Computed values

| Formula | Symmetry | System | Method | Remark | net magnetic moment μ [μ_B/atom] |
|---|---|---|---|---|---|
| CoNiGa2 | P4/mmm | P4/mmm order with 11% unlike pairs | DFT-PBEsol | - | 0.04 |
| Co3 Mn1 Pd1 | Imm2, #44 | - | DFT-HSE06 | doubtful: the cell isn't fully relaxed | 1.98 |
| Co1 Ge1 Ir1 Mn1 | F-43m, #216 | - | r²SCAN+SOC | - | 1.25 |
| full-Heusler MnIr2Si | - | - | PBEsol+SOC | - | 1.19 |
| HfZrCo2Pt2Zn2 | P-4m2 | on the lattice of HfZrCo2Ni2Zn2 | DFT-PBEsol | - | 0.07 |
| Ce2 In2 La1 | Imm2, #44 | +1.6% uniaxial strain along [100] | DFT-PBEsol | - | 0.28 |
| Mo3 S8 V1 | P-6m2, #187 | at 1.5 GPa | HSE06+D3(BJ) | - | 0.08 |
| Mn2AlB2 MAB phase | Cmmm | -1% uniaxial strain along [001] | DFT-PBEsol | - | 0.12 |